DFT results

| crystal | case | method | remark | l = 0 component of the spin population in the atom's PAW augmentation sphere [electrons] | on-site p spin magnetisation within the PAW radius [electrons] |
|---|---|---|---|---|---|
| amorphous InGaZnO4 of low density (5.53 g/cm³) | O atom (neighbours In at 2.05 Å (which has 5 O), In at 2.05 Å (4 O), In at 2.19 Å (6 O); 3.08 Å from the defect) at an O vacancy holding one H (charge 0; as H on metal; the missing O was bonded to 2 In and 1 Zn; nearest metals In at 1.9 Å, In at 2.3 Å, Zn at 2.4 Å, In at 3.2 Å and Zn at 3.3 Å) | DFT-r2SCAN | a learned potential made the glass; this form is never the stable one in HSE06 | 0.004 | 0.082 |